First-principles data

Q: What does DFT-r2SCAN give for Zn incorporated on the vanadium sublattice in wolframite-type InVO₄ (1 out of 4)?
A: The net μ_spin per cell is 3 Bohr magnetons and the largest on-site spin moment is 0.795 Bohr magnetons.

Task: estimate the DFT-PBEsol result for Bi incorporated on the Cd sublattice in orthorhombic cesium gadolinium cadmium selenide CsGdCdSe₃ (Cmcm, orthorhombic) (1 out of 6).
Answer: net μ_spin per cell 41 Bohr magnetons and largest on-site spin moment 6.873 Bohr magnetons

Q: What does DFT-PBEsol give for a neutral vacancy on the S sublattice (5-fold site) in pentlandite-type FeCo₈S₈ (calculated in a cell of 34 atoms) (remark: doubtful)?
A: The net μ_spin per cell is 1.348 Bohr magnetons.

Task: estimate the r2SCAN+D4 result for the neutral N self-interstitial in monoclinic indium gallium aluminum nitride In₂GaAl₃N₆ (Pm, monoclinic) (calculated in a cell of 24 atoms).
Answer: net μ_spin per cell 1 Bohr magnetons and largest on-site spin moment 0.413 Bohr magnetons

Task: estimate the r2SCAN+D3(BJ) result for B incorporated on the Si sublattice (site 2 of 3) in trigonal TiSi₃O₈ (P3, trigonal) (1 out of 9).
Answer: net μ_spin per cell 1 Bohr magnetons and largest on-site spin moment 0.189 Bohr magnetons

Q: What does optB88-vdW give for W incorporated on the vanadium sublattice in tetragonal scheelite BiVO₄ (1 out of 4)?
A: The net μ_spin per cell is 1 Bohr magnetons and the largest on-site spin moment is 0.345 Bohr magnetons.

Q: What does DFT-HSE06 give for a neutral Ba vacancy (site 2 of 2) in Ba3MgFe2O9 (P-3m1) (30-atom cell) (remark: doubtful)?
A: The net μ_spin per cell is 2 Bohr magnetons.

Task: estimate the WC result for Lu incorporated on the Ba sublattice in orthorhombic barium copper oxide BaCu₃O₄ (Cmmm, orthorhombic) (1 out of 4) (remark: doubtful).
Answer: net μ_spin per cell 0.243 Bohr magnetons and largest on-site spin moment 0.058 Bohr magnetons

Task: estimate the BLYP+U result for Lu incorporated on the Ca sublattice (site 1 of 2) in monoclinic calcium molybdenum oxide CaMoO₄ (C2/m, monoclinic) (1 out of 4).
Answer: net μ_spin per cell 1 Bohr magnetons and largest on-site spin moment 0.636 Bohr magnetons

Q: What does DFT-r2SCAN give for Sb incorporated on the Si sublattice in orthorhombic ZnSiO₃ (Ibam, orthorhombic) (1 out of 12)?
A: The net μ_spin per cell is 1 Bohr magnetons and the largest on-site spin moment is 0.193 Bohr magnetons.

Task: estimate the DFT-r2SCAN result for Cr incorporated on the Si sublattice in monoclinic Si₂CN₄ (Pc, monoclinic) (1 out of 8).
Answer: net μ_spin per cell 2.001 Bohr magnetons

Task: estimate the r2SCAN+rVV10 result for Nb incorporated on the Mo sublattice in trigonal sodium molybdenum chloride Na₃MoCl₆ (P-31c, trigonal) (1 out of 4).
Answer: net μ_spin per cell 11 Bohr magnetons and largest on-site spin moment 2.283 Bohr magnetons

Q: What does r2SCAN+rVV10 give for Si substituting for N in r-BN (R3m) (1 in 32)?
A: The net μ_spin per cell is 1 Bohr magnetons and the largest on-site spin moment is 0.191 Bohr magnetons.

Task: estimate the HISS result for Mg incorporated on the Pd sublattice in L12 VPd₃ (1 out of 24) (remark: doubtful).
Answer: net μ_spin per cell 22.27 Bohr magnetons

Task: estimate the DFT-PBEsol result for Pb substituting for V in ilmenite-type CuVO3 (R-3) (1 in 8).
Answer: net μ_spin per cell 1 Bohr magnetons and largest on-site spin moment 0.172 Bohr magnetons

Q: What does DFT-r2SCAN give for the neutral Sr self-interstitial in rhombohedral ordered Sr₂NBr₀.₅I₀.₅ (R-3m, rhombohedral) (calculated in a cell of 32 atoms)?
A: The net μ_spin per cell is 2 Bohr magnetons and the largest on-site spin moment is 0.200 Bohr magnetons.

Q: What does DFT-r2SCAN give for a neutral C-on-N antisite defect in tetragonal Al₄CN₂O (I-42m, tetragonal) (calculated in a cell of 40 atoms)?
A: The net μ_spin per cell is 1 Bohr magnetons and the largest on-site spin moment is 0.333 Bohr magnetons.

Task: estimate the DFT-HSE06 result for In substituting for Ir (site 3 of 4) in monoclinic BaIrO3 (C2/m) (1 in 6).
Answer: net μ_spin per cell 4 Bohr magnetons and largest on-site spin moment 0.853 Bohr magnetons

Task: estimate the DFT-PBEsol result for Er incorporated on the Ti sublattice in orthorhombic barium titanium oxide BaTiO₃ (Amm2, orthorhombic) (1 out of 8).
Answer: net μ_spin per cell 4 Bohr magnetons and largest on-site spin moment 3.115 Bohr magnetons

Q: What does DFT-r2SCAN give for W substituting for Bi in Bi4Si3O12 (I-43d) (1 in 8)?
A: The net μ_spin per cell is 3 Bohr magnetons.

Q: What does optB88-vdW give for Fe substituting for Mn in Sr2MnS2F2 (P-4m2) (1 in 4)?
A: The net μ_spin per cell is 1 Bohr magnetons and the largest on-site spin moment is 4.043 Bohr magnetons.

Q: What does r2SCAN+D3(BJ)-ATM give for Tl substituting for Cd in CdAl2SnO6 (R3) (1 in 7) (remark: doubtful: the moment doesn't fit the electron count, so bands are partly filled on this k-mesh)?
A: The net μ_spin per cell is 0.750 Bohr magnetons and the largest on-site spin moment is 0.185 Bohr magnetons.

Task: estimate the DFT-r2SCAN result for Ge incorporated on the O sublattice (site 3 of 5) in monoclinic Y₂O₃ (1 out of 27).
Answer: net μ_spin per cell 2 Bohr magnetons and largest on-site spin moment 0.753 Bohr magnetons

Task: estimate the DFT-PBEsol result for Ti incorporated on the Cu sublattice in delafossite LaCuO₂ (1 out of 8) (remark: doubtful: the moment doesn't fit the electron count, so bands are partly filled on this k-mesh).
Answer: net μ_spin per cell 1.222 Bohr magnetons and largest on-site spin moment 0.664 Bohr magnetons

Task: estimate the DFT-PBEsol result for Rb incorporated on the Ba sublattice in monoclinic Ba₂OsHO₆ (Cm, monoclinic) (1 out of 10) (remark: not the ground state; doubtful: the moment doesn't fit the electron count, so bands are partly filled on this k-mesh).
Answer: net μ_spin per cell 3.851 Bohr magnetons and largest on-site spin moment 0.365 Bohr magnetons

Q: What does DFT (LDA) give for Re substituting for Si (site 2 of 3) in open-framework Si (Si24) (Cmcm) (1 in 36) (remark: doubtful)?
A: The net μ_spin per cell is 0.004 Bohr magnetons and the largest on-site spin moment is 0.001 Bohr magnetons.

Task: estimate the r2SCAN+D3(BJ)-ATM result for a neutral vacancy on the F sublattice (4-fold site) in hexagonal calcium fluoride CaF₂ (P-62m, hexagonal) (calculated in a cell of 54 atoms).
Answer: net μ_spin per cell 1 Bohr magnetons and largest on-site spin moment 0.057 Bohr magnetons

Task: estimate the PBEsol+SOC result for Mo incorporated on the Al sublattice in double perovskite Sr₂AlTaO₆ (Fm-3m, cubic) (1 out of 4).
Answer: net μ_spin per cell 2.991 Bohr magnetons, largest on-site spin moment 1.983 Bohr magnetons and largest single-atom μ_orb (magnitude) 0.062 Bohr magnetons

Q: What does DFT-r2SCAN give for P incorporated on the O sublattice (6-fold site) in tetragonal barium lanthanum palladium oxide BaLa₂PdO₅ (P4/mbm, tetragonal) (1 out of 20)?
A: The net μ_spin per cell is 1 Bohr magnetons and the largest on-site spin moment is 0.305 Bohr magnetons.

Task: estimate the r2SCAN+rVV10 result for Fe substituting for In (site 3 of 3) in In6NPAs4 (C2) (1 in 24) (remark: doubtful: the moment doesn't fit the electron count, so bands are partly filled on this k-mesh).
Answer: net μ_spin per cell 4.75 Bohr magnetons and largest on-site spin moment 3.467 Bohr magnetons

Q: What does DFT-HSE06 give for a neutral Sb vacancy (next to 1 Al and 3 Ga) in Ga4Al2P3Sb3 (Pm) (24-atom cell) (remark: doubtful)?
A: The net μ_spin per cell is 0.000 Bohr magnetons and the largest on-site spin moment is 0.000 Bohr magnetons.

Task: estimate the DFT (LDA) result for Zr incorporated on the Bi sublattice in cubic cesium lithium bismuth chloride Cs₂LiBiCl₆ (Fm-3m, cubic) (1 out of 4).
Answer: net μ_spin per cell 0.913 Bohr magnetons and largest on-site spin moment 0.697 Bohr magnetons